DFT results

Crystal, Symmetry, System, Method, Remark, Result
Ni-Cu compound NiCu7, "P2/m, No. 10", "neutral vacant Cu site (site 3 of 5), 32-atom supercell, Ni-rich conditions", PBEsol, -, energy of formation 1.57 eV
Mo4Cr2S4AsSe7, Cm, middle pair, r²SCAN+rVV10, -, shortest As–As distance 4.771 angstrom
radium magnesium antimonide (Ra2MgSb2), "Ibam, No. 72", "substitutional Sn impurity at the Sb site, on 1 of 12 sublattice sites", LDA, "doubtful: the moment doesn't fit the electron count, so bands are partly filled on this k-mesh", total spin magnetic moment of the cell 0.887 μB; largest single-site spin moment (m_max) 0.172 μB
HfGe3Si2N8, C2/m, "neutral Si-on-Ge antisite (6-fold site), 28-atom cell, from the pure elements", PBEsol, -, energy of formation -2.38 eV
Sr5MgZn2, Fmmm, -, r2SCAN, -, "near-Fermi-level density of states (DOS, window half-width ≈ 0.4 eV) 1.064 states/eV per atom"
Hf4Ni3P8, P-4m2, "Zr substituting for Hf (10-fold site), 12.5% Zr", r2SCAN, -, cell length a 3.578 angstrom; lattice parameter c 17.37 angstrom; mean dopant-site bond length (CN = 10) 2.756 angstrom; relative change in volume per atom 0.345 %
PtS8Se2Sn4, "Cm, No. 8", -, r²SCAN+D3(BJ), doubtful, hole eff. mass (directional harmonic avg.) 0.646 mₑ
S4SeSr5, "C2/m, No. 12", -, PBEsol, -, bulk modulus K 51 GPa
yttrium aluminum oxide (Y4Al4O11), "Pm, No. 6", "substitutional Ca impurity at the Y site (site 1 of 4), on 1 of 8 sublattice sites", r2SCAN, doubtful, total spin magnetic moment of the cell 1 μB
magnesium platinum antimonide (Mg2Pt9Sb), "P4/mmm, No. 123", "substitutional Li impurity at the Mg site, on 1 of 8 sublattice sites", r2SCAN, -, cell length a 3.946 angstrom; lattice parameter c 11.97 angstrom; mean dopant-site bond length (CN = 12) 2.757 angstrom; relative change in volume per atom -0.418 %
Mg-In-Bi compound Mg2InBi, "Pmmn, No. 59", "(100) slab, 8.0 Å thin film", HSE06, doubtful, "near-Fermi-level density of states (DOS, window half-width ≈ 0.2 eV) 0.352 states/eV per atom"
(11-20) Ge2O6Zr surface, "P-31m, No. 162", 9.8 Å thin film, r²SCAN+rVV10, -, theoretical VBM–CBM gap 4.20 eV